GeBi2Sb2Te7 (#156), As_Te center (site 2 of 7), substituted fraction x = 1/21 by rev-vdW-DF2 => a-axis lattice constant 4.317 Å, unit-cell parameter c 23.65 Å, mean dopant-site bond length (CN = 3) 2.792 Å, relative variation of the volume per atom -1.576 %
SrSnF4 (#166), O_F center (next to 3 Sn and 1 Sr), substituted fraction x = 1/16 by GGA-PBEsol => a-axis lattice constant 4.061 Å, unit-cell parameter c 19.92 Å, mean dopant-site bond length (CN = 4) 2.351 Å, relative variation of the volume per atom -1.456 %
MnP-type PtSi, Ag_Pt center, with 25% silver by GGA-PBE => a-axis lattice constant 5.725 Å, cell length b 3.642 Å, unit-cell parameter c 6.094 Å, mean dopant-site bond length (CN = 10) 2.761 Å, relative variation of the volume per atom 3.334 %
CdMg3O4 (#6) by GGA-PBEsol => a-axis lattice constant 5.293 Å, cell length b 3.333 Å, unit-cell parameter c 5.852 Å